According to transition-state theory on HSE06-D3(BJ)//r2SCAN+rVV10, the etch step (*Si)2SiCl2 → the surface without it + SiCl2(g) (SiCl2 leaving; once the site has reacted with 1 HCl) on Si(111) covered by 1 ML Cl (one per top Si atom) (1.15 nm² supercell) (remark: r2SCAN+rVV10 missed its lab check on barriers; includes the strain of a crowded layer; the products lie above the transition state) has a log10 of the rate constant of crossing the barrier in s⁻¹ (25 °C) of -18.8, a log10 of the rate constant of crossing the barrier in s⁻¹ (250 °C) of -4.4 and a log10 of the rate constant of crossing the barrier in s⁻¹ (600 °C) of 3.2.